1. TaLaCa₂O₆ in Pc, monoclinic: TASK computed smallest vertical gap minus fundamental gap at the TASK level 0.16 eV
2. Ca3N2 in P-3m1: TASK computed smallest vertical gap minus fundamental gap at the TASK level 0.36 eV
3. Al₂MgO₄ spinel: TASK computed smallest vertical gap minus fundamental gap at the TASK level 0.01 eV
4. ZrTi2O6 in P1: TASK computed smallest vertical gap minus fundamental gap at the TASK level 0.00 eV
5. Gd₂O₂Te in I4/mmm, tetragonal: TASK computed smallest vertical gap minus fundamental gap at the TASK level 0.30 eV
6. wurtzite-derived MoZn₃N₄: TASK computed smallest vertical gap minus fundamental gap at the TASK level 0.31 eV
7. MgLi₂SiSe₄ in Pmn2₁, orthorhombic: TASK computed smallest vertical gap minus fundamental gap at the TASK level 0.01 eV
8. ZrGeO4 in I41/a: TASK computed smallest vertical gap minus fundamental gap at the TASK level 0.13 eV
9. Cu₂SrO₂ in I4₁/amd, tetragonal: TASK computed smallest vertical gap minus fundamental gap at the TASK level 0.00 eV
10. Be₂CaN₂ in I4/mcm, tetragonal: TASK computed smallest vertical gap minus fundamental gap at the TASK level 0.11 eV
11. kesterite ZnAg₂SiSe₄: TASK computed smallest vertical gap minus fundamental gap at the TASK level 0.00 eV
12. BeZn₂O₃ in Cmc2₁, orthorhombic: TASK computed smallest vertical gap minus fundamental gap at the TASK level 0.00 eV
13. ScBr₃ in R3̄, rhombohedral: TASK computed smallest vertical gap minus fundamental gap at the TASK level 0.15 eV
14. NaReO4 in I41/a: TASK computed smallest vertical gap minus fundamental gap at the TASK level 0.00 eV
15. brown phase CuNd₂BaO₅: TASK (remark: 4f levels left out) computed smallest vertical gap minus fundamental gap at the TASK level 1.00 eV
16. Ti4SnO10 in P-1: TASK computed smallest vertical gap minus fundamental gap at the TASK level 0.00 eV
17. Al4C2SeS in I-4: TASK computed smallest vertical gap minus fundamental gap at the TASK level 0.00 eV
18. layered perovskite TiLaKO₄: TASK computed smallest vertical gap minus fundamental gap at the TASK level 0.09 eV
19. zeta-Nb₂O₅: TASK computed smallest vertical gap minus fundamental gap at the TASK level 0.14 eV
20. ScYSrTe₄ in P2/m, monoclinic: TASK computed smallest vertical gap minus fundamental gap at the TASK level 0.00 eV
21. Ti₂ErNaO₆ in Pmn2₁, orthorhombic: TASK (remark: 4f levels left out) computed smallest vertical gap minus fundamental gap at the TASK level 0.08 eV